Si(111) with adsorbed H covering the rest of the surface, band of the antisymmetric deformation of GeH3 bonded to Si (2 modes per cell) at the reacting site after the step GeH4(g) → GeH3* + H* (at two neighbouring top atoms (bare Si and bare Si)), A_cell = 1.2 nm² / PBEsol (remark: not checked against measurements; the product may have lower forms) / absolute IR intensity A per cell (E-field perpendicular to the surface) 0.0 km/mol
bare Pt(111) slab, Cl atom (in Cl3Si; bonded to Si; one of 3 alike) of the adsorbed product of the step SiCl4 → SiCl3* + Cl*, surface coverage 0.94 nm⁻² / PBEsol ΔSCF on r2SCAN+rVV10 geometries (remark: not checked against measurements; the program warned about the relaxation's electronic state; the product may have lower forms) / Cl 2p3/2 binding energy shift relative to Cl bonded to Si in gas-phase SiCl₄ (work function of the adsorbate-free surface added) -2.19 eV
clean GaP(110) slab, etch step COF2(g) → COF (on 1 P) + F (on 1 Ga) (COF2 breaking its C-F bond), A = 1.25 nm² per surface cell / ωB97M-V//r2SCAN+rVV10 (remark: not checked against measurements; the path starts from an adduct; the saddle covers only a later part of the step) / barrier height measured from the adsorbed state 0.11 eV / ETS relative to the separated reactants -0.53 eV / overall barrier (largest rise from any state to a later one) 0.11 eV
bixbyite indium oxide (Ia-3, cubic), defect pair of interstitial oxygen and a gallium substitutional on indium, charge +1, C1 symmetry, atom: the defect's O, with 1 O, 1 Ga and 1 In as neighbours / r2SCAN / single-atom spring constant k_max along the stiffest direction with all other atoms clamped 35.2 eV/Å² / middle eigenvalue of the on-site force-constant matrix with all other atoms held fixed 10.9 eV/Å² / smallest eigenvalue of the on-site force-constant matrix with all other atoms held fixed 2.99 eV/Å²
non-crystalline In–Ga–Zn oxide with [In]:[Ga]:[Zn] = 5:1:3, O atom (bonded to 1 In and 2 Ga; 1.82 Å from the defect) at interstitial H (charge -1; as a hydroxyl; nearest metals Zn at 2.6 Å, In at 2.6 Å, Ga at 2.6 Å, Zn at 2.6 Å and Ga at 2.7 Å) / r2SCAN (remark: such values missed their lab check; a learned potential made the glass; it may ionize in a larger cell; metals trap two of the electrons, and in HSE06 such forms are almost never as stable as charge +1; includes a lasting rearrangement of the glass) / C_Q(¹⁷O) 4.85 MHz / electric-field-gradient (EFG) asymmetry η 0.66
F on O's site in amorphous InGaZnO4, at an O site originally bonded to Zn at 1.97 Å, In at 2.06 Å, In at 2.20 Å, In at 2.21 Å / HISS (remark: a learned potential made the glass; not checked against measurements; one site in one model) / Fermi level, counted upwards from the conduction band minimum, at which the ion takes two electrons and parts into a neutral O vacancy and a distant ion (charge +1) -0.27 eV
Sn-substituted Pca2₁ ZrO₂, 6.25% of cation sites, single-domain (111) epitaxial film at +2% in-plane biaxial strain, single Zr₃₀Sn₂O₆₄ SQS, 1 ∥ long axis, 3 ∥ polarization defined relative to the fluorite phase / LDA (remark: not checked against measurements) / piezoelectric modulus e33 -2.10 C m⁻² / piezoelectric modulus e31 -2.61 C m⁻² / piezoelectric modulus e32 -2.21 C m⁻² / piezoelectric modulus e15 -0.38 C m⁻² / piezoelectric modulus e24 0.70 C m⁻²
non-crystalline In–Ga–Zn oxide with [In]:[Ga]:[Zn] = 3:1:1, O atom (bonded to 2 In and 1 Zn; 3.78 Å from the defect) at interstitial H (charge -1; as H on metal; nearest metals Zn at 1.7 Å, In at 1.8 Å, Zn at 2.8 Å, Ga at 3.1 Å and In at 3.2 Å) / HSE06 on r2SCAN geometries (remark: such values missed their lab check; a learned potential made the glass; usually not the lowest form at this charge) / C_Q(¹⁷O) 5.38 MHz
adsorbate-free Au(111) surface, ordered monolayer of the sulfonic acid C18H38O3S (R-SO3H → RSO3* + ½ H2, R = octadecyl), packing density 3.92 molecules/nm², 2 per supercell / optB88-vdW on rev-vdW-DF2 geometries (remark: this kind of calculation missed its lab check; such changes were mostly too negative; noisy by about 0.05 eV; without the herringbone reconstruction) / ΔΦ -0.07 eV
ZrSi2 (Cmcm), free-standing 2.48 nm thick (010) film, 16 atomic layers, both faces Si-terminated and cut 2.14 Å above the next Zr layer, 300 K, current along [100] / RPBE on rescaled r2SCAN geometries (remark: not checked against measurements) / ballistic conductance per unit width at E − EF = -0.2 eV 14.4 G₀/nm / ballistic conductance per unit width at E − EF = -0.1 eV 13.6 G₀/nm / ballistic conductance per unit width at E − EF = +0.1 eV 12.7 G₀/nm / ballistic conductance per unit width at E − EF = +0.2 eV 13.5 G₀/nm
aluminum nitride, defect pair of a beryllium substitutional on aluminum and a boron substitutional on aluminum, 0 charge state, S = 1/2, symmetry close to C1 / r2SCAN on HSE06 geometries / combined contribution of all aluminum atoms to the net spin magnetisation 0.01 electrons / combined contribution of all boron atoms to the net spin magnetisation -0.02 electrons / combined contribution of all beryllium atoms to the net spin magnetisation 0.01 electrons / combined contribution of all nitrogen atoms to the net spin magnetisation 1.00 electrons
activated complex for hydrogen diffusion into the (10-11) face of ruthenium, H areal density 1.5 nm⁻², path endpoints: lowest-energy subsurface sites ≤ 2.15 Å and 2.15–4.3 Å deep / rev-vdW-DF2 / lower of the two H vibrational frequencies perpendicular to the path (host atoms fixed) 1692 cm⁻¹ / wavenumber ν̃ of the higher of two localised H modes across the path in a static lattice 1795 cm⁻¹
non-crystalline In–Ga–Zn oxide with [In]:[Ga]:[Zn] = 3:2:1, O atom (of a hydroxyl; neighbours In at 2.09 Å (which has 5 O), In at 2.19 Å (6 O); H at 0.985 Å; 0.98 Å from the defect) at interstitial H (charge +1; as a hydroxyl; nearest metals In at 2.5 Å, In at 2.7 Å, In at 2.7 Å, In at 2.9 Å and Ga at 2.9 Å) / r2SCAN with half a core hole (remark: such values missed their lab check; a learned potential made the glass) / E_onset(with defect) − E_onset(without defect) for the same atom's O K-edge absorption 2.10 eV / centre-of-gravity shift of the O K-edge absorption spectrum with respect to the same atom in the defect-free cell 1.00 eV
Cl/Ge(110), neutral As atom on Ge's site, lateral cell area of 1.36 nm² / rev-vdW-DF2//r2SCAN+rVV10 (remark: r2SCAN+rVV10 missed its lab check; includes the strain of a crowded layer; its electronic state is in doubt) / E(layer 3) − E(layer 6) -0.13 eV
amorphous indium-zinc oxide (5:1 In:Zn), O atom (neighbours In at 2.13 Å (which has 5 O), In at 2.16 Å (5 O), In at 2.20 Å (6 O), In at 2.42 Å (6 O); 3.38 Å from the defect) at an O vacancy holding two H (charge 0; as two H on metals; the missing O was bonded to 2 In and 1 Zn; nearest metals Zn at 2.0 Å, In at 2.2 Å, In at 2.5 Å, Zn at 2.7 Å and In at 3.5 Å) / r2SCAN (remark: not checked against measurements; a learned potential made the glass; includes a lasting rearrangement of the glass; with the core hole its sign may differ) / initial-state O 1s core-level binding energy shift relative to the O average in the defect-free film -0.02 eV / O 1s binding energy shift in the initial-state approximation, relative to the same atom without the defect 0.48 eV
Ru/1T-SnS₂ monolayer with one upper-face S monovacancy (one Ru atom, no substrate) / RPBE on r2SCAN+rVV10 geometries (remark: not checked against measurements; a lower state that displaces an atom of the sheet isn't counted) / through-plane migration barrier across the sheet from the deepest site 2.35 eV